{"compound": "silver cadmium aluminum telluride (AgCdAlTe3)", "space_group": "Cc, No. 9", "system": "(13-3) face", "method": "r2SCAN", "surface formation energy [J/m²]": 0.3}
{"compound": "(10-12) SnV2C MAX phase surface", "method": "r2SCAN", "surface formation energy [J/m²]": 1.6}
{"compound": "Nb2Fe3Al intermetallic", "space_group": "P6_3/mmc, No. 194", "system": "(20-23) face", "method": "r2SCAN", "surface formation energy [J/m²]": 2.7}
{"compound": "fcc Ir", "space_group": "Fm-3m", "system": "(331) surface", "method": "r2SCAN", "surface formation energy [J/m²]": 3.0}
{"compound": "(02-1) low-temperature Al11Mn4 surface", "method": "r2SCAN", "surface formation energy [J/m²]": 1.5}
{"compound": "Tc2Fe3Al3", "space_group": "Immm", "system": "(010) surface", "method": "r2SCAN", "surface formation energy [J/m²]": 2.0}
{"compound": "Sc2GaGe", "space_group": "Amm2", "system": "(001) surface", "method": "r2SCAN", "surface formation energy [J/m²]": 1.1}
{"compound": "(110) pyrite-type palladium pernitride surface", "space_group": "Pa-3, No. 205", "method": "r2SCAN", "surface formation energy [J/m²]": 0.4}
{"compound": "scandium gallium oxide (Sc4GaO)", "space_group": "Cmcm, No. 63", "system": "(041) face", "method": "r2SCAN", "remark": "perhaps lowered by a distortion", "surface formation energy [J/m²]": 1.2}
{"compound": "CaSnO3 (calcium stannate)", "space_group": "R-3, No. 148", "system": "(0001) face", "method": "r2SCAN", "surface formation energy [J/m²]": 0.9}
{"compound": "rhodium copper boride (RhCuB)", "space_group": "Fdd2, No. 43", "system": "(331) face", "method": "r2SCAN", "surface formation energy [J/m²]": 1.9}
{"compound": "In2Se3 (indium(III) selenide)", "space_group": "Cc, No. 9", "system": "(010) face", "method": "r2SCAN+rVV10", "surface formation energy [J/m²]": 0.5}